First-principles data

Task: estimate the a collision-limit estimate on r2SCAN-D4//PBE0-D3(BJ) result for the gas-phase reaction ZnH(NHtBu) → ZnH + NHtBu (remark: not checked against measurements).
Answer: log10 of an upper bound on the high-pressure rate constant in s⁻¹ (200 °C) -16.2, log10 of an upper bound on the high-pressure rate constant in s⁻¹ (300 °C) -10.2 and log10 of an upper bound on the high-pressure rate constant in s⁻¹ (400 °C) -6.0

Task: estimate the r2SCAN-D4//ωB97X-D3(BJ) result for the gas-phase dissociative electron attachment e⁻ + Sn(NEtMe) → Sn + NEtMe⁻ (remark: not checked against measurements; an atom's spin-orbit lowering may be too small).
Answer: thermochemical threshold energy at 0 K 1.90 eV

Task: estimate the PBEsol + Boltzmann transport result for theta-CuGa<sub>2</sub> (remark: the same calculation in r2SCAN missed its lab check).
Answer: phonon-limited resistivity at 673 K (along a) 14.8 μΩ cm, phonon-limited resistivity at 673 K (along c) 20.0 μΩ cm and phonon-limited resistivity at 673 K (averaged over directions) 16.2 μΩ cm

Task: estimate the r2SCAN-D4/SMD//B3LYP-D4 with no outer waters result for the aqueous conversion of [Ni(C4H13N3)(H2O)3]²⁺ (octahedral, triplet, ligand bound by 3 amine N) to [Ni(C4H13N3)(H2O)2]²⁺ (square pyramidal, triplet, ligand bound by 3 amine N) (balanced by liquid water; ligand, in any protonation state: diethylenetriamine) (remark: not checked against measurements).
Answer: standard Gibbs energy change at 25 °C 17.0 kJ/mol

Task: estimate the r2SCAN+rVV10 result for the reaction H(g) → H(surface) on rearranged form of bare C54-TiSi2(001), after adsorbing 3.8 H per nm² (1.57 nm² cell) (remark: not checked against measurements).
Answer: mean reaction energy (from zero up to this coverage) -2.55 eV

Q: What does RPBE//r2SCAN+rVV10 give for the reaction Sn (second layer) + Si (top layer) → Sn (top layer) + Si (second layer) (direct exchange between the top two layers; the two bonded atoms swap places directly, with no adatom or vacancy to help) on H-covered Si(001)-2×1, strained by +3.0% in its plane (2.51 nm² cell) (remark: not checked against measurements)?
A: The reaction energy is 0.11 eV.

Q: What does PBEsol (partly with r2SCAN force constants) + T-matrix and Boltzmann transport give for Re on Al's site in α-Al2O3 (R-3c) (charge +1, 3 unpaired electrons, no free-carrier scattering, 1e20 defects/cm³) (remark: the same calculation in r2SCAN missed its lab check on dopants that give free carriers; leaves out scattering by the defect's spin or reorientation)?
A: The mean phonon-defect scattering rate from the mass change alone (2 THz) is 5.2 ns⁻¹, the mean phonon-defect scattering rate from the mass change alone (3 THz) is 97 ns⁻¹, the mean phonon-defect scattering rate from the mass change alone (4 THz) is 500 ns⁻¹, the mean phonon-defect scattering rate from the mass change alone (6 THz) is 75 ns⁻¹, the mean phonon-defect scattering rate from the mass change alone (8 THz) is 66 ns⁻¹ and the mean phonon-defect scattering rate from the mass change alone (12 THz) is 39 ns⁻¹.

Q: What does r2SCAN+rVV10 give for the reaction Cl* + H* → HCl(g) (recombinative desorption) with one atom from each of two neighbouring top atoms that aren't dimerised (SiH-Cl and SiH-H) on otherwise H-covered 2×1 Si(001) under an in-plane strain of −3.0% (2.22 nm² cell)?
A: The Cl-H distance at the transition state (a bond that the reaction forms) is 1.96 Å, the Si-H distance at the transition state (a bond that the reaction breaks) is 1.70 Å, the Si-Cl distance at the transition state (a bond that the reaction breaks) is 3.17 Å and the lower bound on the transition state's imaginary frequency is 552 cm-1.

Q: What does r2SCAN+rVV10 give for Pca2₁ HfO<sub>2</sub> with Ce on 12.5% of cation sites, the dopants filling neighbouring cation planes one after another along b (stress-free, Hf28Ce4O64 cell, single domain, axis 1 the long one and 3 along the polarization as counted from fluorite) (remark: not checked against measurements)?
A: The piezoelectric constant d33 is -3.7 pm/V, the piezoelectric constant d31 is -2.2 pm/V, the piezoelectric constant d32 is -1.2 pm/V, the piezoelectric constant d15 is -1.9 pm/V, the piezoelectric constant d24 is 7.7 pm/V and the piezoelectric constant d33,f of a clamped film (along c) is -4.86 pm/V.

Q: What does r2SCAN+rVV10//rev-vdW-DF2 give for CO-precovered Ru(0001) (9.8 CO per nm²) with adsorbed CO<sub>2</sub> (1.02 nm² cell) (remark: the same calculation in rev-vdW-DF2 missed its lab check on clean surfaces; it binds differently on the clean surface)?
A: The change in adsorption energy from the clean surface (positive if weaker) is 0.09 eV.

Q: What does rev-vdW-DF2 give for Zn(C<sub>2</sub>H<sub>5</sub>)* + H* → Zn* + C<sub>2</sub>H<sub>6</sub>* on the W(110) surface (remark: a lower path, on which other bonds change too, may exist)?
A: The Zn-C distance in the transition state (breaking bond) is 2.25 Å, the C-H distance in the transition state (forming bond) is 1.61 Å, the magnitude of the transition state's imaginary frequency (rigid slab) is 1282 cm-1, the net Bader charge on the adsorbate in the transition state is -0.15 e and the zero-point correction to the forward barrier is -0.08 eV.

Q: What does HSE06 on r2SCAN geometries give for an O atom (bonded to 2 In and 1 Ga; 3.14 Å from the defect) at an O vacancy holding one H (charge +1; as H on metal; the missing O was bonded to 3 In and 1 Zn; nearest metals In at 1.9 Å, In at 2.5 Å, In at 2.5 Å, Zn at 2.6 Å and In at 3.3 Å) in amorphous In-Ga-Zn oxide (In:Ga:Zn = 5:1:3) (remark: such values missed their lab check; a learned potential made the glass; includes a lasting rearrangement of the glass)?
A: The quadrupole coupling C_Q of ¹⁷O is 5.28 MHz.

Q: What does HSE give for Ge-site In (In<sub>Ge</sub>) in rutile germania (charge -1)?
A: The on-site force constant of In (softest direction) is 17.8 eV/Å², the on-site force constant of In (intermediate direction) is 24.9 eV/Å² and the on-site force constant of In (stiffest direction) is 36.9 eV/Å².

Q: What does RPBE//rev-vdW-DF2 give for the reaction NH* → H* + N* on Ir(211)?
A: The activation barrier from the adsorbed reactant is 1.27 eV.

Q: What does ωB97M-V/SMD//B3LYP-D4 with no outer waters give for [CdCl(OH)(H<sub>2</sub>O)<sub>3</sub>](aq) (distorted trigonal bipyramidal, singlet)?
A: The Wiberg bond order from Cd to Cl is 0.28, the Wiberg bond order from Cd to hydroxide is 0.26, the lowest Wiberg bond order from Cd to water is 0.07 and the highest Wiberg bond order from Cd to water is 0.08.

Task: estimate the RPBE//rev-vdW-DF2 result for c-[CH(SiI<sub>2</sub>)CHCHCHCH] adsorbed on NiSi<sub>2</sub>(111) with Si termination (remark: the same calculation in rev-vdW-DF2 missed its lab check).
Answer: formation energy (against HI(g), SiH4(g), CH4(g) and H2(g)) 5.03 eV

Task: estimate the r2SCAN on r2SCAN+rVV10 geometries result for the reaction Se-Se + HF → Se-F + H-Se of one molecule with one Se-Se bond in GeSe<sub>2</sub> in the amorphous state (at one 2.41 Å bond picked for a low transition state and for a low product, with the attacked Se bonded to 1 Ge and 1 Se, and the leaving Se to 1 Ge and 1 Se at an angle of 86° to the bond) (remark: the same calculation in r2SCAN+rVV10 missed its lab check on reaction energies; a learned potential made the glass).
Answer: reaction energy (from the free gas and the empty glass, negative if favourable) 0.89 eV

Task: estimate the PBEsol + Boltzmann transport with a constant relaxation time result for B19 MoRh (r2SCAN structure, axes b < a < c) (remark: the same calculation in r2SCAN missed its lab check on Hall coefficients for a constant mean free path; the lattice has imaginary phonons at 295 K in one or more functionals).
Answer: ordinary weak-field Hall coefficient at 295 K (negative if electron-like) (field along a) 1.82 ×10⁻¹⁰ m³/C, ordinary weak-field Hall coefficient at 295 K (negative if electron-like) (field along b) 2.58 ×10⁻¹⁰ m³/C, ordinary weak-field Hall coefficient at 295 K (negative if electron-like) (field along c) 0.979 ×10⁻¹⁰ m³/C and ordinary weak-field Hall coefficient at 295 K (negative if electron-like) (averaged over directions) 1.79 ×10⁻¹⁰ m³/C

Q: What does ωB97X-D3(BJ) give for gaseous PtMe3(OH)⁻ (doublet, in loosely held pieces, anion of: hydroxotrimethylplatinum)?
A: The zero-point energy is 3.336 eV.

Q: What does r2SCAN on r2SCAN+rVV10 geometries give for the reaction Si-O + HBr → Si-Br + H-O of one molecule with one Si-O bond in PSG with a cation fraction P/(P + Si) of 1/9 (model Si<sub>32</sub>P<sub>4</sub>O<sub>74</sub>) (at one 1.63 Å bond picked for a low transition state, with the attacked Si bonded to 4 O, and the leaving O to 2 Si at an angle of 127° to the bond) (remark: barely checked against measurements; the glass is a bond-switching model; probably about 0.2 eV too low, to judge by coupled cluster on molecules)?
A: The transition-state energy (relative to the free gas and the empty glass) is 0.87 eV and the activation barrier (from the molecule's lowest state beside the bond) is 0.88 eV.

Task: estimate the HISS result for interstitial O near the a-HfO<sub>2</sub>/a-InGaZn<sub>4</sub>O<sub>7</sub> interface (3.3 Å into the amorphous InGaZn4O7 from interface 1, bonded to 1 O + 2 Zn at charge 0, bonded to 1 Hf + 3 Zn at charge -2) (remark: one site in one model; includes a wider rearrangement of the stack; the defect moves or rebonds away from this site; not converged with the cell's size; its depth differs with its charge; the same calculation in HSE06 missed its lab check).
Answer: effective correlation energy U (charge -1) -0.65 eV

Task: estimate the ωB97M-V/C-PCM//B3LYP-D4 result for Ge–Sn oxidation by HO<sub>2</sub>⁻(aq) in GeSn modeled as the GeH<sub>3</sub>-SnH<sub>3</sub> cluster (3 further explicit waters, etchant at 1 mol/L, one-step oxidation) (remark: this method missed its lab check).
Answer: Gibbs energy barrier at 25 °C (largest rise from the reactants or any minimum reached first) 96.6 kJ/mol and log10 of the Eyring rate per bond in s⁻¹ (25 °C, 1 mol/L of etchant) -4.1

Q: What does RPBE on rescaled rev-vdW-DF2 geometries give for substitutional Ru at a site 5.2 Å below the Mo(111) surface (remark: the same calculation in rev-vdW-DF2 missed its lab check on pure metals)?
A: The substitution energy (Ru taken from solid Ru, Mo returned to solid Mo) is 0.55 eV.

Q: What does GGA-PBEsol give for antipolar orthorhombic (Pbca) HfO2 with Al on 6.25% of the cation sites and compensating vacancies on 1.56% of the O sites (clamped to the polar phase's (111) plane at -3% biaxial strain, in its own lowest orientation, one quasi-random Hf30Al2O63 cell) (remark: not checked against measurements)?
A: The shortest edge of the pseudocubic cell is 4.922 Å, the middle edge of the pseudocubic cell is 4.975 Å and the longest edge of the pseudocubic cell is 5.138 Å.

Task: estimate the r²SCAN result for NbOI<sub>2</sub>-structured monolayer NbOBr<sub>2</sub> (at -2% biaxial strain, relaxed from a polar start) (remark: the same calculation in r2SCAN+rVV10 missed its lab check; it has no polar well).
Answer: polar displacement of the metals along the metal-oxygen chain axis 0.023 Å

Task: estimate the RPBE//r2SCAN+rVV10 result for the etch step (*N)(*O)2SiF + HF(g) → (*O)2SiF2 + *NH (HF breaking the Si-N back bond, with a neighbouring group of the surface as the proton's relay) on amorphous Si2N2O with 1.7 NH2, 3.4 OH and 3.4 NH per nm² (at the Si that starts bonded to F at 1.59, O at 1.62, O at 1.62 and N at 1.70 Å, whose 1.70 Å bond breaks, 1.18 nm² cell) (remark: not checked against measurements; one patch of a glass that a learned potential made; one site of one small amorphous model; the surface is metastable, as it has a lower form).
Answer: adsorption energy before reaction (negative if bound) -0.18 eV

Q: What does scalar-relativistic Hartree-Fock give for an isolated neutral O–Se atom pair (lowest electronic state found, relative to the separate atoms) (remark: not checked against measurements)?
A: The interaction energy (0.15 Å apart) is 9135.2 eV, the interaction energy (0.2 Å apart) is 5244.1 eV, the interaction energy (0.25 Å apart) is 3363.9 eV, the interaction energy (0.3 Å apart) is 2253.8 eV, the interaction energy (0.35 Å apart) is 1530.5 eV and the interaction energy (0.4 Å apart) is 1069.0 eV.

Q: What does scalar-relativistic LDA give for an isolated neutral Li–Os atom pair (lowest electronic state found, relative to the separate atoms) (remark: not checked against measurements; lacks spin-orbit coupling, which matters here)?
A: The interaction energy (1.3 Å apart) is 5.474 eV, the interaction energy (1.4 Å apart) is 2.915 eV, the interaction energy (1.5 Å apart) is 1.247 eV, the interaction energy (1.6 Å apart) is 0.098 eV, the interaction energy (1.8 Å apart) is -1.394 eV and the interaction energy (2 Å apart) is -2.154 eV.

Q: What does ωB97M-V//ωB97X-D3(BJ) give for the gas-phase dissociation CH2=CHCN⁺ → CH2CCN⁺ + H (parent molecule: acrylonitrile) (remark: not checked against measurements)?
A: The dissociation energy at 0 K is 3.07 eV.

Task: estimate the HSE06 ΔSCF on r2SCAN geometries result for As on Ga's site in wurtzite GaN (P63mc) (charge +2, atom: Ga with 4 N at 1.92 to 2.04 Å, 3.2 Å from the defect) (remark: such values missed their lab check, which had only other elements).
Answer: core-level Ga 2p binding-energy shift (relative to the perfect crystal) 0.98 eV

Task: estimate the CCSD(T)//ωB97X-D3(BJ) result for the gas-phase EI fragmentation SnF(OH) + e⁻ → [Sn(OH)]⁺ + F + 2e⁻ (remark: not checked against measurements).
Answer: thermochemical threshold energy at 0 K 12.06 eV

Q: What does r2SCAN on HSE06 geometries give for a vacancy of O in cubic Y2O3 (Ia-3) (charge +1, spin 1/2, about C1 symmetry, nucleus: O with 4 Y at 2.24 to 2.34 Å, 2.31 Å from the atom with the most spin)?
A: The quadrupole coupling eQVzz/h of ¹⁷O is -1.05 MHz and the net spin on the atom (in its Voronoi cell) is 0.032 electrons.